First-principles data

Compound & Case & Theory & Remark & Mean density of states in a window of roughly ±0.4 eV centred on E$_F$ [states/eV per atom] \\
\hline
Heusler ErInPd₂ & neutral antisite In on the Er sublattice, 32-atom supercell & r2SCAN meta-GGA & doubtful & 1.163 \\